At the r2SCAN level, interstitial C next to interstitial F in diamond cubic Si [Fd-3m] (charge -1, Cs symmetry, local vibrational mode: the 2nd highest of 3 found about its light atoms) (remark: further local modes may be missing) shows a harmonic vibrational wavenumber of 924 cm⁻¹, a harmonic mode frequency ω (64-site supercell, Brillouin zone sampled at one point) of 928 cm⁻¹, a harmonic wavenumber ν̃ with the defect's carbon-12 atom replaced by carbon-13 of 896 cm⁻¹ and a harmonic frequency with one ²⁸Si atom 1.66 Å from the defect's F replaced by ³⁰Si of 918 cm⁻¹.